Calculated properties

DFT-LDA run on Li2ReCl6 (R-3) (remark: doubtful) finished: directional harmonic mean hole mass ⟨1/m_h*⟩⁻¹ = 2.313 m₀
DFT (PBE) run on Hf₃ZrSe₆S₂, free-standing 2D crystal finished: directional harmonic mean hole mass ⟨1/m_h*⟩⁻¹ = 0.191 m₀, alloy formation energy referenced to the corresponding Hf₃ZrS₈ and Hf₃ZrSe₈ sheets = -1.267 meV atom⁻¹
DFT (r2SCAN) run on Cs₃KP₂O₆F₂ (Pmn2₁) (remark: doubtful) finished: directional harmonic mean hole mass ⟨1/m_h*⟩⁻¹ = 6.243 m₀
DFT (PBE) run on Ag₃Cl₂F (I4/mmm) finished: directional harmonic mean hole mass ⟨1/m_h*⟩⁻¹ = 0.878 m₀, shear modulus (VRH average) = 6.79 GPa, Hill Young's modulus E_H = 19.34 GPa, single-crystal elastic constant C11 = 53.13 GPa, single-crystal elastic constant C12 = 43.93 GPa, single-crystal elastic constant C13 = 31.29 GPa
rev-vdW-DF2 run on ordered W₀.₅Mo₀.₅O₃ (Pmn2₁) finished: directional harmonic mean hole mass ⟨1/m_h*⟩⁻¹ = 1.875 m₀
PBE+D3(BJ) run on ordered WSe₁.₇₅S₀.₂₅ (R3m), free-standing 2D crystal, 2 layers finished: directional harmonic mean hole mass ⟨1/m_h*⟩⁻¹ = 1.136 m₀
GLLB-SC run on W2S3Se (P2/m), sheet, 2 layers finished: directional harmonic mean hole mass ⟨1/m_h*⟩⁻¹ = 1.092 m₀
DFT (PBEsol) run on MgCdZn₂O₄ (Amm2) finished: directional harmonic mean hole mass ⟨1/m_h*⟩⁻¹ = 0.481 m₀, shear modulus (VRH average) = 27.31 GPa, Hill Young's modulus E_H = 75.86 GPa, maximum zone-centre vibrational frequency of the computational cell = 572.1 cm-1, energy of mixing ΔE_mix (reference states: MgZnO₂ and CdZnO₂, both in space group Cmmm) = 14.41 meV atom⁻¹, Voigt-Reuss-Hill Poisson ratio ν_VRH = 0.389
DFT (PBE) run on Ge₂Sb₂Se₂S₃ (Cm) (remark: doubtful: the gap is so narrow that the bands may be inverted) finished: directional harmonic mean hole mass ⟨1/m_h*⟩⁻¹ = 0.120 m₀
RPBE run on Mg4Ti2SiGeO12 (R3) finished: directional harmonic mean hole mass ⟨1/m_h*⟩⁻¹ = 1.633 m₀
r²SCAN+D4 run on In3GaSe4 (Pm) finished: directional harmonic mean hole mass ⟨1/m_h*⟩⁻¹ = 0.195 m₀
SCAN run on Ba₄ZrTiSn₂O₁₂ (I4/mmm) (remark: doubtful) finished: directional harmonic mean hole mass ⟨1/m_h*⟩⁻¹ = 1.460 m₀